First-principles data

Formula & Case & Theory & Remark & Result \\
\hline
bare Ru(0001) & Zn atom (bonded to 3 Ru of the surface) of the adsorbed product of the step ZnEt* → Zn* + Et* (earlier: ZnEt2 dissociates at its bond to Et), coverage 0.99 per nm² & PBEsol ΔSCF on r2SCAN+rVV10 geometries & its lab check passed, but had no case like this; its calibration, in a metal, may not carry over; the product may have lower forms & core-level Zn 2p3/2 binding energy (from the Fermi level, calibrated to one measured line) 1021.22 eV \\
ZnO(10$\bar{1}$0) (wurtzite, clean surface) & surface Zn atom (bonded to 2 O, and to 2 Cl of the adsorbate; 1.4 Å above the adsorbate-free surface's top heavy atom) beside the adsorbed product of the step HfCl3* → HfCl2* + Cl* (earlier: HfCl4 dissociates at its bond to Cl), adsorption density 0.75 nm⁻² & r2SCAN ΔSCF on r2SCAN+rVV10 geometries & its lab check passed, but had no case like this; its calibration, in a metal, may not carry over; the product may have lower forms & core-level Zn 2p3/2 binding energy (from the vacuum level of the adsorbate-free surface, calibrated to one measured line) 1027.51 eV \\
clean (110)-oriented RuAl surface & Zn atom (in CH3Zn; bonded to C, and to 2 Ru of the surface) of reacted ZnMe2 (split into CH3Zn (on Ru) and CH3 (on Al and Ru)), adsorption density 1.00 nm⁻² & PBEsol ΔSCF on r2SCAN+rVV10 geometries & its lab check passed, but had no case like this; its calibration, in a metal, may not carry over; other products may be lower & core-level Zn 2p3/2 binding energy (from the Fermi level, calibrated to one measured line) 1020.89 eV \\
bare (111)-oriented rhodium surface & Zn atom (in C2H5Zn; bonded to C, and to 3 Rh of the surface) of the adsorbed product of the step ZnEt2 → ZnEt* + Et*, adsorption density 1.01 nm⁻² & PBEsol ΔSCF on r2SCAN+rVV10 geometries & its lab check passed, but had no case like this; its calibration, in a metal, may not carry over; the product may have lower forms & core-level Zn 2p3/2 binding energy (from the Fermi level, calibrated to one measured line) 1020.75 eV \\
bare β-Si3N4(0001) & Zn atom (in C2H5Zn; bonded to C, and to 3 N and Si of the surface) of reacted ZnEt2 (split into C2H5Zn (on N and Si) and C2H5 (on Si)), coverage 0.67 per nm² & HSE06 ΔSCF on r2SCAN+rVV10 geometries & its lab check passed, but had no case like this; the surface is metastable, as it has a lower form; its calibration, in a metal, may not carry over; other products may be lower; less sure, as electrons probably drifted into a level that the hole pulls down & core-level Zn 2p3/2 binding energy (from the vacuum level of the adsorbate-free surface, calibrated to one measured line) 1028.70 eV \\
bare a-InGaZnO$_{4}$ & surface Zn atom (bonded to 3 O, and to F of the adsorbate; 1.7 Å below the adsorbate-free surface's top heavy atom) beside reacted CF2 (split into CF (on Ga and O) and F (on Ga and Zn)), adsorption density 0.86 nm⁻² & HSE06 ΔSCF on r2SCAN+rVV10 geometries & its lab check passed, but had no case like this; one small patch, and a learned potential made the glass; its calibration, in a metal, may not carry over; other products may be lower & core-level Zn 2p3/2 binding energy (from the vacuum level of the adsorbate-free surface, calibrated to one measured line) 1027.77 eV \\
amorphous Al2O3 on amorphous InGaZn4O7 & mean line of the regular Zn atoms inside the amorphous InGaZn4O7 in a stack & PBEsol ΔSCF on HSE06 geometries & one small model of the interface & core-level Zn 2p3/2 binding energy (from the valence band maximum of amorphous InGaZn4O7, calibrated to one measured line) 1019.96 eV \\
p(2×2)-O/Ir(111) (0.25 ML, fcc hollow) & Zn atom (in CH3Zn; bonded to C, and to 3 Ir of the surface) of reacted ZnMe2 (split into CH3Zn (on Ir) and CH3 (on Ir)), adsorption density 0.98 nm⁻² & PBEsol ΔSCF on r2SCAN+rVV10 geometries & its lab check passed, but had no case like this; its calibration, in a metal, may not carry over; other products may be lower & core-level Zn 2p3/2 binding energy (from the Fermi level, calibrated to one measured line) 1020.91 eV \\
silanol-terminated SiO$_{2}$ (α-cristobalite, (101) face) with 4.9 single ≡Si–OH sites per nm² & Zn atom (in C6H18HfN3OZn; bonded to O and N, and to 2 O of the surface) of the adsorbed product of the step Zn-O-H* + Hf(NMe2)4 → Zn-O-Hf(NMe2)3* + HNMe2 (earlier: ZnMe2 binds at O-H and loses Me as CH4, then H2O replaces the grafted group's Me with OH, releasing CH4), adsorption density 0.61 nm⁻² & HSE06 ΔSCF on r2SCAN+rVV10 geometries & its lab check passed, but had no case like this; its calibration, in a metal, may not carry over; the product may have lower forms & core-level Zn 2p3/2 binding energy (from the vacuum level of the adsorbate-free surface, calibrated to one measured line) 1027.55 eV \\
bare alpha-Al$_{2}$O$_{3}$ (0001) & Zn atom (bonded to 2 C, and to O and Al of the surface) of intact adsorbed ZnEt2, adsorption density 0.73 nm⁻² & HSE06 ΔSCF on r2SCAN+rVV10 geometries & its lab check passed, but had no case like this; its calibration, in a metal, may not carry over; at best metastable, as a reacted form is lower & core-level Zn 2p3/2 binding energy (from the vacuum level of the adsorbate-free surface, calibrated to one measured line) 1027.79 eV \\
amorphous Al$_{2}$O$_{3}$ film on amorphous In$_{3}$GaZn$_{2}$O$_{8}$ & mean line of the regular Zn atoms inside the amorphous In3GaZn2O8 in a stack & r2SCAN ΔSCF on HSE06 geometries & one small model of the interface & core-level Zn 2p3/2 binding energy (from the valence band maximum of amorphous In3GaZn2O8, calibrated to one measured line) 1019.80 eV \\
Mo(110) surface with a 1/2 ML (2×1) oxygen overlayer in threefold sites & Zn atom (in C2H5Zn; bonded to C, and to 3 Mo of the surface) of reacted ZnEt2 (split into C2H5Zn (on Mo) and C2H5 (on Mo)), adsorption density 0.89 nm⁻² & r2SCAN ΔSCF on r2SCAN+rVV10 geometries & its lab check passed, but had no case like this; its calibration, in a metal, may not carry over; other products may be lower & core-level Zn 2p3/2 binding energy (from the Fermi level, calibrated to one measured line) 1021.39 eV \\